When AgYTl4Te4 (space group P2_1/m) is calculated with r²SCAN+rVV10, the theoretical density is 7.62 g/cc and the cohesive energy (E_coh) is 3.32 eV/atom.
We ran DFT-r2SCAN on Rh3ZrB (space group Pm-3m) and found that its theoretical density is 9.82 g/cc, its energy above the lowest-energy combination of other phases is 36 meV/atom, its cohesive energy (E_coh) is 6.44 eV/atom and its Fermi-level density of states is 0.02 per eV per atom.
We ran DFT-r2SCAN on Gd2O2Se (space group P-3m1) and found that its theoretical density is 7.83 g/cc, its energy above the lowest-energy combination of other phases is -105 meV/atom and its cohesive energy (E_coh) is 6.59 eV/atom.
We ran r²SCAN+rVV10 on MnTe (space group P4_222) and found that its theoretical density is 5.08 g/cc, its energy above the lowest-energy combination of other phases is 118 meV/atom and its cohesive energy (E_coh) is 3.43 eV/atom. In the lab, MnTe (P63/mmc) shows a cohesive energy of 585 kJ/mol (heats of formation). In the lab, MnTe (α, NiAs type, P63/mmc) shows a density of 6.062 g/cm³ (298 K, X-ray unit cell volume).